We ran HSE06 hybrid DFT on an As dangling bond (backed by three Ga) with added F near the interface of HfO2 on GaAs(110) (1.1 Å into the GaAs from interface 2, the lower (110) face of GaAs against HfO2) (remark: one site in one model; the passivant doesn't stay bonded at the defect; the defect moves or rebonds away from this site; its depth differs with its charge) and found that its total spin moment in charge state -1 is 1 Bohr magnetons, its F–Hf bond length, the shortest bond of the F atom, in charge state -1 is 2.074 Å, its intrinsic atomic orbital (IAO) partial charge of F in charge state -1 is -0.53 e and its maximum Hirshfeld spin moment on a single atom (As), charge state -1 is 0.64 Bohr magnetons.

When an added Ti atom in Al3Ti (I4/mmm) (having taken the site of one Al, which it pushed off, D022 structure) is calculated with r2SCAN meta-GGA (remark: a host atom left its site as it relaxed), the point-defect relaxation volume from a 256-site supercell calculation is 26.7 Å³ and the d_min(defect–Al) is 2.47 Å.

When substitutional Sb on the Ti site in amorphous TiB₂ (mean over sites) is calculated with RPBE on r2SCAN geometries (remark: not checked against measurements; a learned potential made the glass), the E_sub with μ_Sb and μ_Ti set to the bulk elements is 4.81 eV.

When CoAl (Pm-3m) (in shear on (123) along [-1-11], other stresses relaxed) is calculated with GGA-PBEsol, the Cauchy shear stress τ under 1.4% shear deformation is 1.30 GPa, the Cauchy shear stress τ under 3.5% shear deformation is 3.02 GPa, the Cauchy shear stress τ under 7% shear deformation is 5.43 GPa, the Cauchy shear stress τ under 10.5% shear deformation is 7.51 GPa, the Cauchy shear stress τ under 14% shear deformation is 9.26 GPa and the Cauchy shear stress τ under 17.5% shear deformation is 10.4 GPa.

When the reaction Sb(CH3)3(g) → Sb(CH3)2* + CH3* (dissociative adsorption; Sb(CH3)2 goes to the As atom and CH3 to the Ga atom) at two bonded surface atoms (bare Ga and bare As) on bare GaAs(110) surface (1.35 nm² cell) is calculated with RPBE//r2SCAN+rVV10 (remark: not checked against measurements), the adsorption energy of the reactant before it reacts (negative values mean binding) is -0.13 eV and the reaction energy from separated reactants to product is -0.13 eV.

We ran r2SCAN meta-GGA on an O atom (bonded to 2 Ga and 1 Zn; 3.56 Å from the defect) at an O vacancy holding one H (charge +1; as H on metal; the missing O was bonded to 2 Ga and 1 Zn; nearest metals Ga at 1.7 Å, Zn at 2.2 Å, Ga at 2.2 Å, Zn at 2.8 Å and Ga at 3.2 Å) in amorphous In-Ga-Zn-O (In:Ga:Zn = 2:3:1) (remark: not checked against measurements; a learned potential made the glass; includes a lasting rearrangement of the glass; without the cell's charged background, about 0.2 eV higher per unit of positive charge; with the core hole its sign may differ) and found that its initial-state O 1s core-level binding energy shift relative to the O average in the defect-free film is 0.56 eV and its defect-induced initial-state shift in the O 1s binding energy of the same atom is 0.73 eV.

When an O atom (bonded to 1 In and 3 Zn; 3.89 Å from the defect) at interstitial H (charge -1; as a hydroxyl; nearest metals Zn at 2.5 Å, Zn at 2.6 Å, Zn at 2.6 Å, Zn at 2.7 Å and In at 2.7 Å) in amorphous In-Zn-O with In:Zn = 1:5 is calculated with LAK on r2SCAN geometries (remark: such values missed their lab check; a learned potential made the glass; it may ionize in a larger cell; metals trap two of the electrons, and in HSE06 such forms are almost never as stable as charge +1; includes a lasting rearrangement of the glass), the ¹⁷O quadrupole coupling constant (C_Q) is -2.50 MHz.

We ran r2SCAN ΔSCF on the V_S-Se_S complex in 2H-MoS₂ (P6₃/mmc, No. 194) (2H polytype, at the measured lattice, charge 0, atom: Se with 3 Mo at 2.51 to 2.55 Å and 3 S at 3.10 to 3.21 Å, part of the defect) (remark: such values missed their lab check, which had only other elements) and found that its Se 3d core-level binding energy shift relative to substitutional Se on the S site in charge state 0 is -0.02 eV, its initial-state Se 3d binding-energy shift with respect to the Se_S defect with charge 0 is -0.01 eV and its final-state relaxation contribution to the Se 3d BE shift (reference: Se on the S sublattice at charge 0) is -0.01 eV.

When the first intermediate in the aqueous oxidation of the Si-Si bond of SiHF2-SiH3 (a cluster model of silicon) by ClO⁻ (3 further explicit waters, etchant at 1 mol/L, multistep oxidation; at this point: adduct) is calculated with ωB97M-V/SMD//B3LYP-D4, the Wiberg bond order between the central Si and the leaving Si is 0.92, the IAO charge on the central Si atom is 1.31 e, the leaving-silicon IAO charge is 0.30 e and the Wiberg bond order (WBO) of the new silicon–oxygen bond is 0.43.

When O bound to the C vacancy in NbC (Fm-3m, No. 225) (O next to 6 Nb, including the vacancy's formation, O taken from H2O with release of H2, removed C referred to the pure element) is calculated with RPBE on rescaled r2SCAN geometries (remark: not checked against measurements; the defect's cell may have distorted, which slightly raises its energy), the solution energy E_sol excluding zero-point energy is 0.05 eV and the impurity solution energy after r2SCAN zero-point correction is -0.18 eV.

When an O atom (bonded to 4 Zn at 1.93 to 2.15 Å) (the lower in coupling of 2 such) in amorphous Ga-Zn oxide (Ga:Zn = 1:5) (defect-free, quenched sample 5) is calculated with r2SCAN meta-GGA (remark: such values missed their lab check; a learned potential made the glass), the ¹⁷O quadrupole coupling constant (C_Q) is -3.03 MHz and the quadrupole asymmetry parameter η is 0.64.

When the Zn_Al-S_N complex in AlN (in its lowest form at each charge) is calculated with DD-r2SCAN (remark: not checked against measurements), the minimum principal component of the elastic dipole tensor for q = 0 (positive = expansive) is 19.2 eV, the intermediate principal elastic dipole component, charge 0 (sign convention: positive = expansive) is 20.7 eV and the P1 in the 0 charge state (elastic dipole principal values ordered P1 ≥ P2 ≥ P3, positive for dilatation of the crystal) is 21.0 eV.

We ran HSE06 hybrid DFT on a vanadium-on-hafnium substitution in tetragonal HfO₂ (remark: this charge state isn't settled) and found that its shortest V–O separation, defect charge -2 is 2.13 Å, its magnitude of the V displacement from its lattice site for defect charge -2 is 0.30 Å, its shortest V–O separation, defect charge -3 is 2.04 Å, its magnitude of the V displacement from its lattice site for defect charge -3 is 0.26 Å, its shortest V–O separation, defect charge -4 is 2.04 Å and its magnitude of the V displacement from its lattice site for defect charge -4 is 0.88 Å.

We ran r2SCAN on r2SCAN+rVV10 geometries on 2H-MoTe2 (P63/mmc) with N on 2.08% of the Te sites (5.4×10²⁰ cm⁻³) (bulk layered crystal, periodic array of neutral dopants, at the undoped r2SCAN+rVV10 lattice, no spin-orbit coupling) (remark: not checked against measurements; its carriers are neither clearly free nor bound) and found that its total moment μ_tot per dopant is 0.67 Bohr magnetons, its site-projected magnetic moment of N is 0.08 Bohr magnetons and its magnetization on the sites adjacent to N is -0.02 Bohr magnetons.

We ran r2SCAN+rVV10 on the reaction SiH2Cl2(g) → SiH2Cl* + Cl* (dissociative adsorption) at two top atoms that face each other across a trough (bare Si and bare Si) on otherwise H-terminated Si(110) (1.25 nm² cell) (remark: this method missed its lab check on barriers; a lower path may exist) and found that its surface reaction barrier from the adsorbed reactant, E_act is 0.40 eV, its transition state energy with respect to the isolated reactants is 0.10 eV, its activation energy for the back reaction is 2.42 eV and its max(Ej − Ei) over all states i and later states j of the reaction path is 0.40 eV.

When Au on Si's site in zinc-blende SiGe (F-43m) (an ordered alloy, net spin 1 μB at charge 0 and 0 μB at charge -1) is calculated with r2SCAN + one-dimensional multiphonon theory with HSE06 coupling (remark: the spin is unsure; from an extrapolated curve; such values missed their lab check badly, and real capture can be far faster), the σn (direct multiphonon, 300 K, q = 0) is 1.8e-18 cm².